Rh3AuZn4 (space group Pmmm), lithium-on-zinc substitution (Li_Zn) (next to 4 Au and 4 Rh), 1 in 16
functional: r²SCAN+rVV10
substitution energy: 0.1 eV

TiNiAl5 (space group R3m), hafnium-on-titanium substitution (Hf_Ti), 1 in 4
functional: TM
remark: doubtful: it includes the strain energy of another functional's geometry
substitution energy: 0.3 eV

ZnTa2O6 (space group P42/mnm), nickel-on-zinc substitution (Ni_Zn), 1 in 4
functional: vdW-DF-C09
remark: doubtful: it includes the strain energy of another functional's geometry
substitution energy: 1.9 eV

pyrochlore In2Ge2O7, phosphorus-on-oxygen substitution (P_O) (2-fold site), 1 in 28
functional: DFT-HSE06
remark: doubtful: it includes the strain energy of another functional's geometry
substitution energy: 6.8 eV

TiCr2 (space group Fd-3m), zirconium-on-chromium substitution (Zr_Cr), 1 in 16
functional: DFT-HSE06
substitution energy: 1.1 eV

Ta3WCu4Al4 (space group Cm), hafnium-on-tantalum substitution (Hf_Ta) (next to 7 Al, 5 Cu, 1 Ta and 3 W), 1 in 9
functional: DFT-HSE06
substitution energy: -0.1 eV

Ta5Si3 (space group Fmmm), tin-on-silicon substitution (Sn_Si) (site 1 of 3), 1 in 12
functional: DFT-HSE06
substitution energy: 1.7 eV

NbSe2 (space group P63/mmc), Ru substituting for Nb (site 2 of 2), 1 in 16
functional: r²SCAN+D3(BJ)
substitution energy: 1.1 eV

MgZn2S3 (space group Cm), indium-on-zinc substitution (In_Zn), 1 in 10
functional: DFT-PBEsol
remark: doubtful: it relaxed to a cell whose proportions differ from the given one's by over 8%
substitution energy: 1.8 eV

TiAl3-type Pd3In (space group I4/mmm), Pt substituting for Pd (site 1 of 2), 1 in 24
functional: DFT-HSE06
substitution energy: 0.2 eV

alpha-TiAu, aluminum-on-titanium substitution (Al_Ti), 1 in 16
functional: MACE-MPA-0 (machine-learned potential)
substitution energy: 0.2 eV

GeSb3Se6 (space group P1), indium-on-antimony substitution (In_Sb) (site 2 of 3), 1 in 9
functional: MACE-MPA-0 (machine-learned potential)
remark: doubtful: it includes the strain energy of another functional's geometry
substitution energy: -0.2 eV

Al6C3N2 (space group R-3m), selenium-on-carbon substitution (Se_C) (6-fold site), 1 in 12
functional: r²SCAN+D4
substitution energy: 2.7 eV

ordered Mg0.5Zn0.5La2 (space group P4/mmm), aluminum-on-magnesium substitution (Al_Mg), 1 in 4
functional: r²SCAN+D3(BJ)+SOC
substitution energy: -0.5 eV

CdI2-type SiS2, carbon-on-sulfur substitution (C_S), 1 in 48
functional: SevenNet-l3i5+D3(BJ) (machine-learned potential)
substitution energy: 3.8 eV

Ni5Cu3In4 (space group P3m1), platinum-on-copper substitution (Pt_Cu) (next to 5 In and 9 Ni), 1 in 9
functional: SevenNet-0 (machine-learned potential)
substitution energy: -0.6 eV

perovskite-type CdGeO3, bismuth-on-germanium substitution (Bi_Ge), 1 in 8
functional: DFT-PBEsol
substitution energy: 3.1 eV

GaAl7N7As (space group Pm), indium-on-aluminum substitution (In_Al) (site 1 of 7), 1 in 14
functional: SevenNet-0 (machine-learned potential)
substitution energy: 2.8 eV

Ca2IrSn8 (space group P4/mmm), yttrium-on-calcium substitution (Y_Ca), 1 in 8
functional: DFT-HSE06
substitution energy: -0.3 eV

CaLaAl2Si2 (space group P-3m1), Hf substituting for Ca, 1 in 4
functional: OFR2
substitution energy: 0.8 eV

ThIr2Ge2 (space group Cmme), tin-on-germanium substitution (Sn_Ge) (5-fold site), 1 in 12
functional: DFT-r2SCAN
substitution energy: 0.9 eV

rock-salt TiC (space group Fm-3m), Ru substituting for Ti, 1 in 16
functional: rev-vdW-DF2
remark: doubtful: it includes the strain energy of another functional's geometry
substitution energy: 3.4 eV

ZrSnSe4 (space group Pmn21), tantalum-on-zirconium substitution (Ta_Zr), 1 in 4
functional: rev-vdW-DF2
remark: doubtful: it includes the strain energy of another functional's geometry
substitution energy: 1.3 eV

ordered Sn0.4Ge0.2Si0.4 (space group P1), aluminum-on-silicon substitution (Al_Si) (site 2 of 4), 1 in 12
functional: DFT-PBEsol
remark: doubtful
substitution energy: 0.3 eV